First-principles data

OH-terminated amorphous SiO2 (4.1 OH nm⁻²), reaction [C4H12NSi]* + Mo(CO)6 → [C4H12NSi]Mo(CO)5* + CO at a full inhibitor layer of bis(dimethylamino)dimethylsilane (bound by SiMe2(NMe2)2 + H* → SiC4H12N* + C2H7N; 2.1 per nm²), less one molecule per cell,, simulation cell cross-section 1.45 nm²
functional: HSE06-D3(BJ)//r²SCAN+rVV10
remark: not checked against measurements; an unconfirmed saddle; one patch of a glass that a learned potential made; the reference layer relaxed to a lower form; the slab has a lower form
ΔE‡ relative to the separated reactants: 1.17 eV
activation barrier from the adsorbed state: 1.86 eV